polar orthorhombic (Pca21) HfO2 with Ce on 12.5% of the cation sites, with the dopants clustered on neighbouring sites, stress-free, Hf28Ce4O64 cell, single domain, axis 1 the long one and 3 along the polarization as counted from fluorite | r²SCAN (remark: not checked against measurements) | elastic stiffness constant C11 348 GPa | elastic stiffness constant C22 398 GPa | elastic stiffness constant C33 392 GPa | elastic stiffness constant C23 136 GPa | elastic stiffness constant C13 111 GPa | elastic stiffness constant C12 140 GPa
ZrO2:Ge (Pca2₁, Ge on 3.12% of cation sites), zero stress, single Zr31GeO64 SQS, single domain, axis 1 ∥ long axis, axis 3 ∥ P (fluorite reference) | HSE (remark: not checked against measurements) | elastic stiffness constant C11 313 GPa | elastic stiffness constant C22 390 GPa | elastic stiffness constant C33 395 GPa | elastic stiffness constant C23 130 GPa | elastic stiffness constant C13 90 GPa | elastic stiffness constant C12 118 GPa
wurtzite Al0.75Sc0.25N with In on 4.17% of the cation sites, stress-free, one quasi-random Al34Sc12In2N48 cell, single domain | HSE (remark: not checked against measurements) | elastic stiffness constant C11 326 GPa | elastic stiffness constant C12 145 GPa | elastic stiffness constant C13 127 GPa | elastic stiffness constant C33 252 GPa | elastic stiffness constant C44 103 GPa
wurtzite-structure AlN with 25% of its cation sites occupied by Gd, fully relaxed, single Al36Gd12N48 SQS, single domain | r2SCAN+rVV10 (remark: not checked against measurements) | elastic stiffness constant C11 279 GPa | elastic stiffness constant C12 130 GPa | elastic stiffness constant C13 116 GPa | elastic stiffness constant C33 272 GPa | elastic stiffness constant C44 80 GPa
zinc- and tantalum-codoped wurtzite GaN, with 4.17% and 2.08% of cation sites occupied, respectively, fully relaxed, single Ga45Zn2TaN48 SQS, single domain | HSE (remark: not checked against measurements) | elastic stiffness constant C11 355 GPa | elastic stiffness constant C12 133 GPa | elastic stiffness constant C13 99 GPa | elastic stiffness constant C33 381 GPa | elastic stiffness constant C44 96 GPa
magnesium- and titanium-codoped wurtzite AlN, with 16.7% and 16.7% of cation sites occupied, respectively, (0001) layer biaxially strained by +2%, one quasi-random Al32Mg8Ti8N48 structure, one polar domain | LDA (remark: not checked against measurements) | elastic stiffness constant C11 304 GPa | elastic stiffness constant C12 131 GPa | elastic stiffness constant C13 127 GPa | elastic stiffness constant C33 167 GPa | elastic stiffness constant C44 109 GPa
wurtzite-type AlN substituted with magnesium on 18.8% of the cation sites and compensating nitrogen vacancies on 6.25% of the nitrogen sites, fully relaxed, single Al39Mg9N45 SQS, single domain | HSE (remark: not checked against measurements) | elastic stiffness constant C11 310 GPa | elastic stiffness constant C12 122 GPa | elastic stiffness constant C13 102 GPa | elastic stiffness constant C33 246 GPa | elastic stiffness constant C44 95 GPa
wurtzite-structure Al0.75Sc0.25N with 33.3% of its cation sites occupied by Ga, fully relaxed, single Al20Ga16Sc12N48 SQS, single domain | LDA (remark: not checked against measurements) | elastic stiffness constant C11 316 GPa | elastic stiffness constant C12 150 GPa | elastic stiffness constant C13 130 GPa | elastic stiffness constant C33 256 GPa | elastic stiffness constant C44 90 GPa